A-lanthanum oxide, Ni_La, net magnetization 4 μB (q = +1), 3 μB (q = 0) / DD-r²SCAN (remark: the same atoms are lower as another defect; the host also self-traps holes; such barriers missed their lab check, and real ones can be far lower) / Marcus capture barrier (hole capture at charge 0): 0.00 eV
monoclinic hafnium oxide, F_O–La_Hf complex, charge +1, spin 1/2, on the O site with 3 Hf at a mean 2.08 Å, about C1 symmetry, nucleus: Hf with 7 O at 2.03 to 2.23 Å, 3.11 Å from the atom with the most spin / r²SCAN on HSE06 geometries (remark: the isotropic part lacks core polarization) / isotropic ¹⁷⁷Hf hyperfine coupling a: -7.75 MHz / axial ¹⁷⁷Hf hyperfine coupling b (A∥ = a + 2b): -0.36 MHz
osmium [P6₃/mmc], freestanding (0001) thin film (t = 1.08 nm), slab of 5 atomic layers, ordered N adlayer (7.7 atoms/nm²) on the top surface / PBEsol on rescaled r²SCAN geometries / density of states at the Fermi level (per atom of the conductor): 0.797 states/(eV atom)
F on O's site in amorphous In-Ga-Zn oxide (In:Ga:Zn = 2:3:1), at an O site originally bonded to Ga at 1.95 Å, Ga at 2.12 Å, In at 2.13 Å, In at 2.30 Å / DFT-HSE06 (remark: a learned potential made the glass; not checked against measurements; one site in one model) / Fermi level, counted upwards from the conduction band minimum, at which the ion takes two electrons and parts into a neutral O vacancy and a distant ion (charge +1): 0.73 eV
gas-phase reaction Zr(NH₂)₂Cl₂ + NH₃ → Zr(NH₂)₃Cl + HCl / collision-limit rate theory on PBE0-D3(BJ)//ωB97X-D3(BJ) (remark: the same calculation in ωB97M-V missed its lab check on rates; no saddle was found, and the real rate may be far lower) / log10 of an upper bound on the rate constant in cm³ molecule⁻¹ s⁻¹ (100 °C, high-pressure limit): -23.4 / log10 of an upper bound on the rate constant in cm³ molecule⁻¹ s⁻¹ (200 °C, high-pressure limit): -20.4 / log10 of an upper bound on the rate constant in cm³ molecule⁻¹ s⁻¹ (300 °C, high-pressure limit): -18.4 / log10 of an upper bound on the rate constant in cm³ molecule⁻¹ s⁻¹ (400 °C, high-pressure limit): -17.0
beta-silicon carbide, Ag_Si, 3C polytype, charge -2, spin 1/2, about C3v symmetry, nucleus: Ag with 4 C at 2.15 to 2.16 Å, part of the defect, 2.16 Å from the atom with the most spin / r²SCAN on HSE06 geometries / net spin on the atom (in its Voronoi cell): 0.179 electrons
Hf₀.₅Zr₀.₅O₂:Sr (Pca2₁, 6.25% cation-site substitution, 3.12% of O sites vacant for charge balance), 0% biaxially strained (111) film, disorder represented by a single Hf₁₅Zr₁₅Sr₂O₆₂ SQS, concerted polarization flip via Pbcm as the oxygens pass between cations from one side of their plane to the other / r²SCAN+rVV10 (remark: not checked against measurements) / switching barrier: 132.8 meV per formula unit / energy of the reversed state relative to the start, with the dopants left in place: 0.6 meV per formula unit / spontaneous polarization (half the charge switched along c): 62.2 μC/cm² / spontaneous polarization (normal to the film): 36.1 μC/cm²
interstitial Co in amorphous GeO₂, total cell charge +2, mean over cells of the lowest-energy site / DFT-r2SCAN (remark: this method missed its lab check; a learned potential made the glass) / distance from Co to its nearest atom: 1.97 Å
aqueous [CuBr₂]⁻ ion, linear complex, total spin 0 / B3LYP-D4/C-PCM with no outer waters / bond length from Cu to Br: 2.298 Å
pristine Mo(110) slab, band of the antisymmetric Mo-C stretch of C bonded to three Mo, O and W (the highest in wavenumber of 3 such; one mode per cell) at the reacting site after the step W(CO)6 → W(CO)5* + CO*, simulation cell of 1.1 nm² / rev-vdW-DF2 (remark: the product may have lower forms) / mean length of the stretching bonds: 2.164 Å
monoclinic HfO2(010) between TiN(001) electrodes, N atom (bonded to 6 Ti at 2.08 to 2.23 Å; 3.0 Å from the defect's centre; 2.1 Å into the electrode from the electrode's other outer plane) at O on N's site (4.2 Å into the electrode from the electrode's outer plane) in a stack / PBEsol ΔSCF on r²SCAN geometries (remark: atoms' shifts narrowly missed their lab check; one small model of the interface; the stack has a lower, rebuilt form) / core-level N 1s binding energy (from the Fermi level, calibrated to one measured line): 397.38 eV / core-level N 1s binding-energy shift (relative to the mean line inside the electrode without the defect): 0.12 eV / initial-state part of the N 1s shift (relative to the mean line inside the electrode without the defect): 0.08 eV / final-state (screening) part of the N 1s shift (relative to the mean line inside the electrode without the defect): 0.04 eV
reaction Al(C2H5)3* → Al(C2H5)2* + C2H5* on Al-terminated γ-TiAl(110) precovered with 8.8 Cl per nm², A = 1.37 nm² / harmonic transition-state theory on optB88-vdW//rev-vdW-DF2 (remark: the same calculation in rev-vdW-DF2 missed its lab check on clean surfaces' barriers; the surface itself rearranges; counts from the reactant's rearranged layer; the top may be too high, as its layer is in a higher form than the reactant's; the search may have missed a lower arrangement of the layer; may include a further rebuilding of the surface; the layer is metastable; any barrier to entering the layer is left out; may be too fast, as any rise to the separated fragments isn't counted) / log10 of the reaction probability per collision from the gas (300 °C, if the layer doesn't block it): -3.1
the aqueous cleavage of the Si-N bond of Si(OSiH3)3-NHSiH3 (a cluster model of silicon oxynitride) by HO2⁻ (keeping its O-O bond), 3 further explicit waters, etchant at 1 mol/L, associative path / PBE0-D3(BJ)/SMD//B3LYP-D4 (remark: this method missed its lab check; ωB97M-V's Si-N barriers are far below those from measured etch rates) / Gibbs energy barrier at 25 °C (largest rise from the reactants or any minimum reached first): 37.9 kJ/mol / log10 of the Eyring rate per bond in s⁻¹ (25 °C, 1 mol/L of etchant): 6.2
the gas-phase ion-pair formation e⁻ + Pd(NH2)(acac) → Pd(NH2)⁺ + acac⁻ + e⁻, acac: acetylacetonato / r²SCAN-D4//ωB97X-D3(BJ) (remark: not checked against measurements) / thermochemical threshold energy at 0 K: 8.30 eV
(-111) face of bare monoclinic ZrO₂, ordered monolayer of the carboxylic acid C12H24O2 (R-COOH → RCOO* + H*, R = undecyl, H* on a surface anion), 4.51 molecules/nm², 2 per cell / BEEF-vdW on rev-vdW-DF2 geometries (remark: this kind of calculation missed its lab check; such changes were mostly too negative) / change in work function on coating (the step in the vacuum level, with no band bending): -1.13 eV
subsurface N interstitial at the Rh(211) stepped surface, least tightly bound of 4 adsorbed N per cell (5.6 per nm²), incorporated at its most favorable site 2.15 to 4.3 Å into the slab, with the others kept on the surface / rev-vdW-DF2 / largest displacement of a host atom (in the cell, from all its N atoms together): 0.23 Å / strain energy of the host lattice (in the cell, from all its N atoms together): 1.10 eV
amorphous ternary oxide containing gallium and zinc in a mole ratio of 2 to 1, Ga atom (with a share of the trapped electrons; neighbours O at 1.85, 1.85 and 2.19 Å; nearest metal Zn at 2.39 Å; 2.82 Å from the defect) at interstitial H (charge -1; as a hydroxyl; nearest metals Ga at 2.5 Å, Zn at 2.5 Å, Ga at 2.5 Å, Ga at 2.7 Å and Ga at 2.8 Å) / LAK ΔSCF on r²SCAN geometries (remark: not checked against measurements; a learned potential made the glass; metals trap two of the electrons; without the cell's charged background, about 0.2 eV higher per unit of positive charge) / core-level Ga 2p binding-energy shift (relative to its element's mean in the defect-free film): -0.38 eV
zincblende cadmium telluride [F-43m], P_Te–P_Te complex, charge +1, C2v symmetry, local vibrational mode: the 4th highest of 5, shared by the defect's P and P / DFT-r2SCAN / share of the mode's kinetic energy (on the other of the defect's two P): 0.41 / share of the mode's kinetic energy (on one of the defect's two P): 0.39 / share of the mode's kinetic energy (on a Cd 2.67 Å from the defect's P): 0.14 / angle of the motion from a ⟨100⟩ direction (for the other of the defect's two P): 7 degrees
amorphous ternary oxide containing indium and gallium in a mole ratio of 1 to 5, Ga atom (bonded to 5 O at 1.82 to 2.15 Å), undefected host, quenched structure no. 4 / r²SCAN with semicore states (remark: such values missed their lab check; a learned potential made the glass) / quadrupole coupling C_Q of ⁷¹Ga: -28.2 MHz
polar orthorhombic (Pca21) Hf₀.₅Zr₀.₅O₂ with Ge on 6.25% of the cation sites and Ce on 6.25% of the cation sites, stress-free, one Hf₁₄Zr₁₄Ge₂Ce₂O₆₄ SQS, most favourable unconstrained ferroelectric reversal path identified in a cell of 32 f.u. / DFT-PBEsol (remark: not checked against measurements; the path passes a structure below both polar states; its saddle is one of uniform reversal) / switching barrier: 7.4 meV per formula unit
bare CoSi2(111), ending in a Si-Co-Si trilayer, ordered monolayer of the amine C6H7N (R-NH2 → RNH2*, R = phenyl), 4.1 molecules per nm², 2 per cell / rev-vdW-DF2 (remark: not every molecule is bonded to the surface) / mean number of bonds to the surface: 0.5 per molecule / bond length from the molecule's N to the surface's Si: 1.99 Å
MFM capacitor at 0 V (ferroelectric: tetragonal P4mm BaTiO₃ (001), both electrodes: Al (001)), 17 cation planes thick, ending in BaO, fcc Al strained to fit the film, started as one domain, polarity named as it started, planes counted from the interface that the polarization points away from / r²SCAN+rVV10 (remark: not checked against measurements; the film split into two opposed domains, so its polarization and field are only means; an electrode reconstructed) / density of states at the Fermi level in cation plane 7: 0.0084 per eV per cation / density of states at the Fermi level in cation plane 8: 0.81 per eV per cation / density of states at the Fermi level in cation plane 9: 0.013 per eV per cation / density of states at the Fermi level in cation plane 10: 1.1 per eV per cation / density of states at the Fermi level in cation plane 11: 0.015 per eV per cation / density of states at the Fermi level in cation plane 12: 1.0 per eV per cation
an extra Mn atom in organosilicate glass (SiCOH) with CH2 as a quarter of its bridges, charge +2, mean over cells' lowest sites / DFT-r2SCAN (remark: the glass is a bond-switching model) / Bader charge of Mn: 1.55 e / net spin moment: 5 μB
Sc(N(CH3)2)3 adsorbed on Al/Sc-terminated Al3Sc(111) precovered with 5.4 C2H5 per nm², A = 2.03 nm² / rev-vdW-DF2 (remark: this method missed its lab check on clean surfaces; it binds differently on the clean surface) / change in adsorption energy from the clean surface (positive if weaker): 1.80 eV